Calculated properties

compound	symmetry	functional	result
Y3HfInAlSi4	Pm	DFT (r2SCAN)	density 5.80 g/cm³; energy above competing phases 92 meV/atom; cohesive energy 5.00 eV/atom; states at Fermi level 0.37 per eV per atom
La4Sc3AlO12	P-1, no. 2	DFT (r2SCAN)	density 5.93 g/cm³; energy above competing phases 23 meV/atom; cohesive energy 7.03 eV/atom